Simulation summary

Compound; Case; Method; R(Si-Ge) in the transition-state geometry, new bond [Å]; R(Cl-Si) in the transition-state geometry, new bond [Å]; Transition-state interatomic distance of the Si–Cl bond broken in the reaction [Å]; Lower bound on the imaginary mode frequency at the first-order saddle point [1/cm]
otherwise hydrogen-terminated Si(001) 2x1 surface; "reaction SiHCl3(g) → SiHCl2* + Cl* (dissociative adsorption; SiHCl2 goes to the Ge atom and Cl to the Si atom) at neighbouring atoms of two dimers in one row (bare Si and bare Ge), 2.36 nm² surface cell"; r2SCAN+rVV10; 3.05; 2.48; 2.16; 99